{"formula": "a-SiO2 terminated by OH at an areal density of 4.1 nm⁻²", "case": "band of the bend of OH bonded to Si (mixed with the Si-O stretch of OH bonded to Si; 2 modes per cell) at the reacting site after the step O-H* + O-HfI3* → (O)2HfI2* + HI (earlier: HfI4 binds at O-H and loses I as HI), lateral cell size 1.5 nm²", "xc": "GGA-PBEsol", "remark": "not checked against measurements; one small patch, and a learned potential made the glass; the product may have lower forms; less sure, as it couples to atoms that were held", "infrared intensity (per cell, field normal to the surface) [km/mol]": 35}
{"formula": "β-Si3N4(0001) with surface densities of 6.0 nm⁻² for NH2 and 6.0 nm⁻² for NH", "case": "band of the rock of NH2 bonded to Si (2 modes per cell) at the reacting site before the step N-H* + SiMe3Cl → N-SiMe2Cl* + CH4, lateral cell size 1.5 nm²", "xc": "GGA-PBEsol", "remark": "not checked against measurements; less sure, as it couples to atoms that were held; rough, from few k-points", "infrared intensity (per cell, summed over both in-plane directions) [km/mol]": 290}
{"formula": "clean Si(001)-2×1", "case": "band of the Si-Ge stretch of GeH2 bonded to C and Si (mixed with the motion of the slab's own bonds; rock of GeH2 bonded to C and Si; one mode per cell) at the reacting site after the step GeH3CH3(g) → GeH2CH3* + H* (at the two atoms of one dimer (bare Si and bare Si)), 2.4 nm² cell", "xc": "GGA-PBEsol", "remark": "not checked against measurements; the product may have lower forms; less sure, as it couples to atoms that were held; rough, from few k-points", "infrared intensity (per cell, summed over both in-plane directions) [km/mol]": 2.0}
{"formula": "(-111) facet of monoclinic HfO2 hydroxylated to 2.3 terminal and 2.3 bridging OH sites per nm²", "case": "band of the O-H stretch of OH bonded to Hf (one mode per cell) at the reacting site before the step O-H* + AlEt3 → O-AlEt2* + C2H6, lateral cell size 1.3 nm²", "xc": "rev-vdW-DF2", "remark": "not checked against measurements", "infrared intensity (per cell, field normal to the surface) [km/mol]": 12}
{"formula": "amorphous InGaZnO4 with 6.9 OH per nm²", "case": "band of the W-F stretch of F bonded to W (the 2nd highest in wavenumber of 3 such; one mode per cell) at the reacting site before the step O-WF5* + H2O → O-WF4(OH)* + HF (earlier: WF6 binds at O-H and loses F as HF), 1.2 nm² cell", "xc": "GGA-PBEsol", "remark": "not checked against measurements; one small patch, and a learned potential made the glass", "infrared intensity (per cell, field normal to the surface) [km/mol]": 21}